DFT results

compound; case; method; remark; IR band intensity per simulation cell (electric field along the surface normal) [km/mol]
Si(110)–H surface; band of the bend of SiH bonded to Ge and two Si (2 modes per cell) at the reacting site after the step H* + H* → H2(g) (at two bonded surface atoms (Ge-H and Ge-H)), simulation cell of 1.3 nm²; r²SCAN+rVV10; "not checked against measurements; this method's intensities are noisy on Si and Ge, and weak ones by twofold or more; the product may have lower forms"; 1.2
dehydrated a-SiO2 with 1.4 free OH groups per nm² and strained, exposed Si atoms; "band of the bend of OH bonded to Si (mixed with the Si-O stretch of OH bonded to Si; the lower in wavenumber of 2 such; one mode per cell), simulation cell of 1.5 nm²"; rev-vdW-DF2; "not checked against measurements; one small patch, and a learned potential made the glass"; 3.2